First-principles data

- SrO2 in I4/mmm, ion: Cu, by: interstitial, directions: 1: a learned potential (on structures that it relaxed and DFT didn't) migration barrier for interstitial Cu along the easiest path, by a learned potential 0.05 eV